First-principles data

| formula | space group | theory | result |
|---|---|---|---|
| intermetallic La₂RhAg | R3m | r2SCAN | mean Bader basin volume (La) 24.9 Å³; mean Bader basin volume (Rh) 29.9 Å³; mean Bader basin volume (Ag) 34.9 Å³ |
| Tl₂ZnV₃F₁₂ (thallium zinc vanadium fluoride) | C2/m | r2SCAN+U | mean Bader basin volume (Tl) 34.9 Å³; mean Bader basin volume (Zn) 8.4 Å³; mean Bader basin volume (V) 8.4 Å³; mean Bader basin volume (F) 14.7 Å³ |
| Co(NH₃)₆(SeCN)Cl₂ | C2/m | r2SCAN+rVV10 | mean Bader basin volume (Co) 7.7 Å³; mean Bader basin volume (C) 11.0 Å³; mean Bader basin volume (N) 14.2 Å³; mean Bader basin volume (H) 3.4 Å³; mean Bader basin volume (Se) 34.9 Å³; mean Bader basin volume (Cl) 34.3 Å³ |
| Na₃Tl₃ZnBr₈ (sodium thallium zinc bromide) | R3̄m | r2SCAN+rVV10 | mean Bader basin volume (Na) 9.6 Å³; mean Bader basin volume (Tl) 32.4 Å³; mean Bader basin volume (Zn) 11.9 Å³; mean Bader basin volume (Br) 38.5 Å³ |
| C10H9Cl2HgN3 | P-1 | r2SCAN+rVV10 | mean Bader basin volume (Hg) 21.1 Å³; mean Bader basin volume (C) 10.1 Å³; mean Bader basin volume (N) 12.8 Å³; mean Bader basin volume (H) 5.8 Å³; mean Bader basin volume (Cl) 31.7 Å³ |
| ordered Ga₁.₇₅Al₀.₂₅O₃ | P1̄ | r2SCAN | mean Bader basin volume (Ga) 7.8 Å³; mean Bader basin volume (Al) 3.3 Å³; mean Bader basin volume (O) 12.4 Å³ |
| Pu₂I₅ (plutonium iodide) | C2/c | r2SCAN+U | mean Bader basin volume (Pu) 24.4 Å³; mean Bader basin volume (I) 44.6 Å³ |
| ZrPtGa | P-62m | r2SCAN | mean Bader basin volume (Zr) 13.6 Å³; mean Bader basin volume (Pt) 24.2 Å³; mean Bader basin volume (Ga) 15.1 Å³ |
| intermetallic LaPt₂CuAl | I4̄m2 | r2SCAN | mean Bader basin volume (La) 20.5 Å³; mean Bader basin volume (Pt) 26.9 Å³; mean Bader basin volume (Cu) 13.7 Å³; mean Bader basin volume (Al) 7.4 Å³ |
| intermetallic ScTaPd₂Sn₂ | Pmn2₁ | r2SCAN | mean Bader basin volume (Sc) 11.7 Å³; mean Bader basin volume (Ta) 16.9 Å³; mean Bader basin volume (Pd) 22.9 Å³; mean Bader basin volume (Sn) 24.5 Å³ |
| Rb₃PaGe₂O₈ | P3̄m1 | r2SCAN | mean Bader basin volume (Rb) 26.5 Å³; mean Bader basin volume (Pa) 15.6 Å³; mean Bader basin volume (Ge) 8.0 Å³; mean Bader basin volume (O) 17.7 Å³ |
| NaCuPaS3 | Cmcm | r2SCAN | mean Bader basin volume (Na) 10.3 Å³; mean Bader basin volume (Cu) 13.3 Å³; mean Bader basin volume (Pa) 19.8 Å³; mean Bader basin volume (S) 29.7 Å³ |
| Cu3Te4 | C2/m | r2SCAN | mean Bader basin volume (Cu) 13.1 Å³; mean Bader basin volume (Te) 28.9 Å³ |
| intermetallic V₂RhIr | Amm2 | r2SCAN | mean Bader basin volume (V) 9.2 Å³; mean Bader basin volume (Rh) 16.8 Å³; mean Bader basin volume (Ir) 19.0 Å³ |
| Cs₂Fe(CO₃)₂ | C2/m | r2SCAN+U | mean Bader basin volume (Cs) 31.9 Å³; mean Bader basin volume (Fe) 10.1 Å³; mean Bader basin volume (C) 3.4 Å³; mean Bader basin volume (O) 14.8 Å³ |
| Sr3Pd4Ge2 | C2/m | r2SCAN | mean Bader basin volume (Sr) 19.9 Å³; mean Bader basin volume (Pd) 27.0 Å³; mean Bader basin volume (Ge) 22.7 Å³ |
| C16H20N10O8Zn | P-1 | r2SCAN+rVV10 | mean Bader basin volume (Zn) 8.9 Å³; mean Bader basin volume (C) 8.9 Å³; mean Bader basin volume (O) 17.7 Å³; mean Bader basin volume (N) 13.3 Å³; mean Bader basin volume (H) 4.3 Å³ |
| K₃CePu₂S₆ (potassium cerium plutonium sulfide) | C2/m | r2SCAN+rVV10 | mean Bader basin volume (K) 21.1 Å³; mean Bader basin volume (Ce) 20.5 Å³; mean Bader basin volume (Pu) 20.9 Å³; mean Bader basin volume (S) 33.5 Å³ |
| intermetallic RuRhPdPt | P4mm | r2SCAN | mean Bader basin volume (Ru) 12.9 Å³; mean Bader basin volume (Rh) 14.0 Å³; mean Bader basin volume (Pd) 14.5 Å³; mean Bader basin volume (Pt) 15.9 Å³ |
| YbSb2O4Cl | P4/mmm | r2SCAN | mean Bader basin volume (Yb) 11.7 Å³; mean Bader basin volume (Sb) 17.5 Å³; mean Bader basin volume (O) 12.6 Å³; mean Bader basin volume (Cl) 26.1 Å³ |
| Sc₃FeC₄ (scandium iron carbide) | Immm | r2SCAN | mean Bader basin volume (Sc) 9.6 Å³; mean Bader basin volume (Fe) 12.1 Å³; mean Bader basin volume (C) 12.3 Å³ |
| SrMgAu₂Ge (strontium magnesium gold germanide) | Imm2 | r2SCAN | mean Bader basin volume (Sr) 19.0 Å³; mean Bader basin volume (Mg) 6.7 Å³; mean Bader basin volume (Au) 29.8 Å³; mean Bader basin volume (Ge) 25.8 Å³ |
| Ca₃EuBr₈ (calcium europium bromide) | R3̄m | r2SCAN+rVV10 | mean Bader basin volume (Ca) 13.9 Å³; mean Bader basin volume (Eu) 20.5 Å³; mean Bader basin volume (Br) 41.2 Å³ |
| intermetallic SrMg₂PtZn | I4mm | r2SCAN | mean Bader basin volume (Sr) 20.0 Å³; mean Bader basin volume (Mg) 8.7 Å³; mean Bader basin volume (Pt) 42.5 Å³; mean Bader basin volume (Zn) 34.5 Å³ |